First-principles data

Calculations on Ba3Sc2F12 (P4/mbm) (at a temperature of 300 K) with r2SCAN meta-GGA yield a median free path (heat carriers) of 13 nm, a median speed (heat carriers) of 2.2 km/s and a median lifetime (heat carriers) of 5.4 ps.

With r²SCAN+U and HSE06, we obtain for BaLa2NiO5 (Immm) a strongest infrared line of 252 cm-1, a strongest infrared line's intensity of 1585 km/mol, a total infrared intensity of 7266 km/mol and a highest polar longitudinal frequency of 681 cm-1.

Calculations on FeCO3 (C2/c) with r²SCAN+U and HSE06 yield a static dielectric constant of 8. When FeCO3 (siderite, R-3c) is measured, the static permittivity is 7 (mineral, radio to microwave frequency).

With r²SCAN+rVV10, we obtain for Ba2CaP2 (P21/c) (at 300 K) a lattice thermal conductivity of 1.0 W/(m K), an isotopically pure lattice thermal conductivity of 1.0 W/(m K), a lattice thermal conductivity in 100 nm grains of 0.82 W/(m K), a lattice thermal diffusivity of 0.86 mm²/s, an isochoric heat capacity of 1.19 MJ/(m³ K) and a heat capacity weighted anharmonic linewidth percent of frequency of 2.6.

Calculations on WMoS4 (P-3m1) with HSE06+SOC yield a undoped Seebeck coefficient (900 K) of -86 μV/K.

With r2SCAN meta-GGA, we obtain for Mn2VS4 (P-1) a rms displacement along one axis at 298 K (Mn) of 0.097 Å, a rms displacement along one axis at 298 K (V) of 0.086 Å and a rms displacement along one axis at 298 K (S) of 0.088 Å.

Calculations on alpha-Cs3Sb2Cl9 (P-3m1) with r²SCAN+rVV10 yield a highest phonon frequency of 300 cm-1, a mean phonon frequency of 109 cm-1, a Debye temperature of the mean phonon frequency of 210 K, a widest phonon gap of 17 cm-1, a zero point energy of 20.4 meV/atom and an isochoric specific heat at 298 K of 0.351 J/(g K).

With r2SCAN meta-GGA, we obtain for CaAg2F8 (P4/mcc) (remark: without LO-TO splitting) a highest zone-center phonon frequency of 635 cm⁻¹.